First-principles data

At the HSE level, a neutral Ta(Nb) center (next to 3 Nb and 5 Ta) in Ta₃Nb₈ (space group #12) (33-atom simulation cell, Ta-rich chemical potentials) (remark: doubtful: it includes the strain energy of another functional's geometry) shows a defect formation energy of -0.01 eV.